DFT results

At the PBEsol level, the (001) surface of KAuI4 [P21/c] (20.3 Å film) shows an ionization potential of 5.5 eV.
According to PBEsol, the KICl2(11-20) surface [P6_3/mmc, No. 194] (film thickness 7.5 Å) has an ionization potential of 5.7 eV.